{"compound": "InGaS2", "space_group": "P-3m1", "method": "LDA", "electron band mass [m_0]": 0.15}
{"compound": "MnBiS2Cl", "space_group": "C2/m", "system": "under biaxial strain of +1% in the (001) plane", "method": "BLYP+U", "electron band mass [m_0]": 0.45}